Computed values

crystal	symmetry	case	functional	calculated band gap [eV]
LaAlTa2O8	Cmmm	-	r²SCAN	3.12
orthorhombic Al2Ga2N2AsSb	Pmm2, #25	-	SCAN	0.00
tetragonal Ba2Ca2SbTe2Cl	I4/mmm, #139	-	LDA	0.67
triclinic PdS2Cl6	P-1, #2	at 3 GPa	HSE06+D3	2.80
rhombohedral MgZn3S2Se2	R3m, #160	-	LDA	1.35
orthorhombic CsAuZnTe2	Cmme, #67	-	sX-LDA	2.10
rhombohedral Sc2Te3	R-3c, #167	-	HSE06	1.05
monoclinic Au2HgSiSSe3	Cm, #8	-	HSE06	1.54